compound	case	theory	remark	result
amorphous InGaZnO4	Zn atom (bonded to 4 O; to 5 O without the defect; 2.16 Å from the defect) at an O vacancy (charge 0; the missing O was bonded to 1 In, 2 Ga and 1 Zn; nearest metals Ga at 1.5 Å, Ga at 1.7 Å, Zn at 2.2 Å, In at 2.4 Å and Ga at 3.5 Å)	DFT-r2SCAN	such values missed their lab check; a learned potential made the glass	QCC C_Q for Zn-67 32.2 MHz; EFG asymmetry parameter η 0.07
amorphous InZnO_x (In/Zn = 1/3)	Zn atom (bonded to 5 O; 3.77 Å from the defect) at an O vacancy (charge 0; the missing O was bonded to 2 In and 2 Zn; nearest metals Zn at 1.6 Å, Zn at 1.8 Å, In at 1.9 Å, In at 2.8 Å and Zn at 2.9 Å)	LAK on r²SCAN geometries	such values missed their lab check; a learned potential made the glass	QCC C_Q for Zn-67 15.3 MHz